Ag6GaSn (space group #123), substitutional cadmium on the silver site (CdAg) (next to 8 Ag and 4 Ga), 1-in-24 replacement by r²SCAN+rVV10 (remark: doubtful) → density of states within about 0.4 eV of the Fermi level 0.263 states/eV per atom
YScIn2N4 (space group #99), substitutional silicon on the indium site (SiIn) (site 1 of 2), 1-in-8 replacement by BLYP → computed widest gap near the Fermi level 0.586 eV, computed gap between filled and empty levels 0.000 eV
MnSbO4 (space group #13) by PBEsol+DMFT → computed band gap 0.58 eV
TaTi3Cu6Ga2 (space group #8) by HSE06 → computed band gap 0.00 eV
HfScGe2Sb2 (space group Imma) by PET-OMAD-S (machine-learned potential) → transverse speed of sound in a polycrystal 2.661 km/s, elastic Debye temperature 321.1 K
ordered MoS0.5Se1.5 (space group #25) by evGW0@r²SCAN → computed widest gap near the Fermi level 1.229 eV, computed gap between filled and empty levels 1.229 eV
Cu2AlTeSe2(100) slab (space group #36), slab thickness = 11.8 Å by vdW-DF2 (remark: doubtful: it includes the strain energy of another functional's geometry) → surface energy 0.36 J/m2
Ba2SrCl6 (space group Immm), (110) surface, 8.2 Å film by HSE06 → surface energy 0.17 J/m2